Calculated properties

When orthorhombic AlMn2CrB4 (Pmmm, #47) is calculated with DFT-HSE06, the average DOS within approximately ±0.2 eV of the Fermi level is 0.193 states/eV per atom, the VRH shear modulus G is 216.4 GPa, the polycrystalline Young's modulus (Hill) is 519.3 GPa, the Poisson's ratio (Voigt–Reuss–Hill average) is 0.200, the v_L (polycrystal) is 9.877 km/s and the polycrystalline shear wave velocity is 6.050 km/s. We ran mBJ on orthorhombic KGeO2H (Cmcm, #63) and found that its conduction-band effective mass is 2.22 m_0. We ran rVV10 on triclinic C11H20N2S3 (P1, #1) and found that its volume is 9.7 Å³ per atom. When HfNb6P4 (P-6m2) is calculated with vdW-DF3-opt1, the volume is 16.1 Å³ per atom. When hexagonal Ag3Ir2Sc3 (P-62m, #189) is calculated with vdW-DF-cx, the E_f is -0.54 eV/atom. When orthorhombic AlGa2P2As (Pmm2, #25) is calculated with PET-MAD-S 1.6 (machine-learned potential), the E_f is -0.56 eV/atom. We ran MACE-MPA-0 (machine-learned potential) on orthorhombic Sc2MgTe4 (Ama2, #40) and found that its bulk modulus B is 7 GPa. When monoclinic Cu2Ag2Co3 (Cm, #8) (at 15 gigapascals) is calculated with PBEsol+DMFT, the largest persistent d-electron local moment in the paramagnet is 1.008 μB, the largest instantaneous d-electron local moment is 1.629 μB and the mass enhancement m*/m is 2.694. When α-rhombohedral B (+1.6% axial strain in the [11-20] direction) is calculated with HSE03, the calculated bandgap energy is 1.95 eV. Experimentally, unstrained B (phase not stated) has a band gap of 1.6 eV (298 K, indirect). When orthorhombic Li2Na2TlRb3Te4 (Fmm2, #42) is calculated with DFT-HSE06, the E_f is -1.02 eV/atom. We ran DFT-r2SCAN on tetragonal ordered Ta0.5Nb0.5Rh3 (P4/mmm, #123) ((001)-plane biaxial strain: -3%) and found that its unit-cell parameter a is 5.306 Å, its unit-cell parameter c is 3.977 Å, its volumetric mass density is 13.22 g cm⁻³, its average nearest-neighbor distance is 2.653 Å, its smallest first-neighbour distance of rhodium is 2.653 Å and its longest Rh–neighbour distance in the first coordination sphere is 2.734 Å. When monoclinic Mn2Na3AsO6 (C2/m, #12) (in the unit cell of Na3Mn2SbO6) is calculated with DFT-PBEsol, the largest on-site spin moment is 4.365 μB. We ran DFT (LDA) on triclinic FeS6F2 (P-1, #2) (alternating spin-up and spin-down (010) planes) and found that its magnetization M is 0.00 Bohr magnetons per atom. We ran SCAN+rVV10 on tetragonal GaBaSiF (P4/nmm, #129) and found that its volume is 21.3 Å³ per atom. When Nb3CrAl2Ge2 (P3m1) is calculated with MS0 (remark: not the ground state), the magnetization M is 0.47 Bohr magnetons per atom. We ran DFT-HSE06 on Si4CGe3 (P3m1) and found that its volume is 18.4 Å³ per atom.